First-principles data

Ge3C5 [P-43m] by GFN1-xTB (tight binding) -> electron band mass 0.77 m0
3R-WS2 [R3m], two-dimensional crystal, 1L nanosheet by r2SCAN+D3(BJ) -> electron band mass 0.30 m0
InSc4N5 [Immm] by GGA-PBEsol -> electron band mass 0.29 m0
SnMg2SiN4 [Pc] by GGA-PBE -> electron band mass 0.25 m0
SnRbCsIBr5 [Imm2] by GGA-PBEsol -> electron band mass 0.29 m0
AlInS3 [R32] by r2SCAN+D4 -> electron band mass 0.17 m0
BN [P-6m2], two-dimensional crystal, N = 4 layers by GGA-PBE (remark: doubtful) -> electron band mass 0.52 m0
Mg2CaP2O8 [R3m] by GGA-PBEsol -> electron band mass 0.44 m0
Ga2TeS2 [P1] by LDA -> electron band mass 0.20 m0
Ca2AsCl [P3m1] by LDA -> electron band mass 0.31 m0
PbSnGe2Se4 [Pm] by rVV10 -> electron band mass 0.23 m0
CuI [P3m1], sheet, 2 layers by PBE+D3(BJ) -> electron band mass 0.30 m0